[rev-vdW-DF2] α-cristobalite SiO2(101) with 4.9 single silanols per nm², band of the O-H stretch of hydrogen-bonded OH bonded to Si (the lower in wavenumber of 2 such; 2 modes per cell) at the reacting site after the step Ge-O-H* + HfCl4 → Ge-O-HfCl3* + HCl (earlier: GeCl4 binds at O-H and loses Cl as HCl, then H2O replaces the grafted group's Cl with OH, releasing HCl (three times)), 1.6 nm² cell (remark: such values missed their lab check in r2SCAN+rVV10; the product may have lower forms): intensity-weighted mean harmonic frequency = 3327 cm^-1
[PBEsol ΔSCF on r²SCAN geometries] rhombohedral perovskite LaAlO₃, Sr_La-Hᵢ associate, charge 0, atom: Sr with 1 H at 2.27 Å, 12 O at 2.53 to 2.97 Å and 1 Al at 3.13 Å, part of the defect (remark: such values missed their lab check, which had only other elements): Sr 3d binding energy minus that of strontium substituting for lanthanum in charge state -1 = 0.12 eV